DFT results

Within DFT-r2SCAN, boron nitride (No. 216) ((111)[11-2] shear loading, all other σij = 0) is found to have a stiffness of the softest long-wavelength acoustic wave (at 30.6% shear strain) of 50.4 GPa.

Within r²SCAN+rVV10, (cyclopentadienyl)tris(dimethylamido)zirconium adsorbed on clean W(110) surface (1.13 nm² supercell) (remark: crowded by its periodic images; the adsorbed molecule has a nearly broken bond) is found to have a molecular adsorption energy (negative if bound) of -4.31 eV.

Within harmonic transition-state theory on RPBE//rev-vdW-DF2, I–Si bond cleavage in adsorbed SiI on Mo(321), leaving I* and Si* (remark: the saddle is mainly another motion than the bond's breaking) is found to have a log10 of the forward rate constant in s⁻¹ (200 °C) of 9.7, a log10 of the forward rate constant in s⁻¹ (300 °C) of 10.2, a log10 of the forward rate constant in s⁻¹ (400 °C) of 10.5 and a log10 of the backward rate constant in s⁻¹ (300 °C, per site at unit coverages) of -6.6.

Within ωB97M-V/SMD//B3LYP-D4, In-N bond breaking by HCl(aq) in InN modeled as an InCl2(H2O)-NH2 cluster (1 M pre-complexed etchant, +3 explicit H2O, new metal-ligand bond forms first) (remark: this method missed its lab check; the change with temperature is unreliable; the metal has fewer neighbors than in many solids, so may react far more easily than its film; the metal may hold too few waters; ωB97M-V's barriers on metals are below measured ones) is found to have a Gibbs energy barrier at 80 °C (largest rise from the reactants or any minimum reached first) of 49.8 kJ/mol and a log10 of the Eyring rate per bond in s⁻¹ (80 °C, 1 mol/L of preassociated etchant) of 5.5.